First-principles data

| crystal | space group | case | theory | remark | result | experimental value |
|---|---|---|---|---|---|---|
| Mn3WO6 | #148 | - | LDA+SOC | not the ground state | magnetization M 1.50 Bohr magnetons per atom | - |
| IrSi4O10 | #130 | in the unit cell of CoSi4O10 | DD-r2SCANH | - | calculated energy band gap 4.60 eV | - |
| NaAl2S3I | Cm | on the lattice of AgAl2S3I | vdW-DF-C09 | doubtful | harmonic average of the effective mass of holes over crystal directions 0.762 mₑ | - |
| VS | #225 | - | r2SCAN meta-GGA | not the ground state | theoretical density 4.058 g cm⁻³; ⟨dNN⟩ 2.570 angstrom; unit cell dimension a 5.141 angstrom; minimum V–neighbor distance d_min 2.570 angstrom | VS (hexagonal, P63/mmc): density 4.89 g/cm³ (theoretical density) |